First-principles data

NaNbO3 (space group R3c), (11-20) surface, 8.2 Å film
functional: PBE
electron affinity χ: 4.25 eV